We ran DFT-r2SCAN on orthorhombic Al9Au2Y3 (Immm) and found that its average interband contribution to Im(ε) in the 800–2500 nm range is 38.

We ran DFT-r2SCAN on monoclinic CoTi2P (P21/m) and found that its average interband contribution to Im(ε) in the 800–2500 nm range is 36.

We ran DFT-r2SCAN on tetragonal Ag4BaSb2 (P42/mnm) and found that its average interband contribution to Im(ε) in the 800–2500 nm range is 13.

When hexagonal CoZr6As2 (P-62m) is calculated with DFT-r2SCAN, the average interband contribution to Im(ε) in the 800–2500 nm range is 38.

When monoclinic Au2Pd3Y2 (C2/m) is calculated with DFT-r2SCAN, the average interband contribution to Im(ε) in the 800–2500 nm range is 29.

When monoclinic Au9Hf (C2/m) is calculated with DFT-r2SCAN, the average interband contribution to Im(ε) in the 800–2500 nm range is 45.

We ran DFT-r2SCAN on tetragonal Ga4PdBa2Ge3 (P-4m2) and found that its average interband contribution to Im(ε) in the 800–2500 nm range is 37.

We ran r²SCAN+rVV10 on monoclinic TaTiSe4 (P2/m) and found that its average interband contribution to Im(ε) in the 800–2500 nm range is 13.

When hexagonal TiHfSbP (P63mc) is calculated with DFT-r2SCAN, the average interband contribution to Im(ε) in the 800–2500 nm range is 34.

We ran DFT-r2SCAN on TaPt9Cu2 (P4/mmm) and found that its average interband contribution to Im(ε) in the 800–2500 nm range is 54.

When cubic GaAuLi2 (F-43m) is calculated with DFT-r2SCAN, the average interband contribution to Im(ε) in the 800–2500 nm range is 20.

When tetragonal Ni2SmSb2 (P4/nmm) is calculated with DFT-r2SCAN, the average interband contribution to Im(ε) in the 800–2500 nm range is 32.